Simulation summary

At the G0W0@r2SCAN (with r2SCAN's spin-orbit coupling added) level, CdMg₂S₃ (Fdd2, no. 43) shows a minimum vertical band gap from one-shot GW with spin-orbit coupling of 4.23 eV and a calculated difference between the direct and fundamental band gaps (G0W0+SOC) of 0.00 eV. According to DFT (r2SCAN), In₉Mg₂Sr₃ (1 0 0) (Immm, no. 71) has a r2SCAN molecular adsorption energy of H₂ of -0.09 eV. At the r2SCAN+rVV10 level, TiSc₂N₃ (I4/mmm, no. 139) shows a ρ of 4.70 g cm⁻³, an energy relative to competing phases of 23 meV/atom, an E_coh per atom of 6.78 eV/atom and a Fermi-level density of states of 0.22 per eV per atom. At the DFT (r2SCAN) level, MoBiO₄ (Cmcm, no. 63) (remark: with most of the surface rearranged) shows a Wulff shape elongation of 1.14, a flatness of the Wulff polyhedron of 1.11, a Wulff area ratio A_{hkl}/A_total for the dominant form of 44 % and a Wulff crystal sphericity of 0.937.